DFT results

With HSE06+D3, we obtain for PH4Br [P4/nmm] (strained +1.5% in shear between [100] and [001]) a ⟨dNN⟩ of 1.600 Å, a smallest first-neighbour distance of bromine of 2.596 Å and a maximum first-shell bond length around bromine of 2.654 Å.
With DFT (r2SCAN), we obtain for Al3ZnSr3Si2 [P-62m] (remark: doubtful) an average DOS within approximately ±0.2 eV of the Fermi level of 0.392 states/eV per atom.
With r²SCAN+SOC, we obtain for PbRh4Mg4Si3 [I4mm] a heat of formation of -0.5 eV atom⁻¹.
With DFT (r2SCAN), we obtain for AlB2-type Ga2Ba [P6/mmm] a phonon-limited basal-plane resistivity at 300 K of 67.05 uOhm cm, a ρc (phonon-limited, 300 K) of 224.3 uOhm cm, an electron-phonon interaction constant lambda of 0.524 and an electron mean free path at 300 K of 3.698 nm.